According to DFT-PBEsol, GeSiN$_2$O [Cc] (Cc order with 43% unlike pairs) has an energy relative to the P21 order of 6.909 meV/atom.

At the DFT-PBEsol level, ScN [P6$_3$mc] (on the lattice of InN) shows an elastic constant C33 of 128.5 GPa, an elastic constant C44 of 58.66 GPa, a Poisson's ratio (Hill average) of 0.281, a longitudinal speed of sound in a polycrystal of 7.334 km/s, a transverse speed of sound in a polycrystal of 4.051 km/s and an elastic Debye temperature of 540.2 K. When unstrained ScN (Fm-3m) is measured, the Debye temperature is 721 K.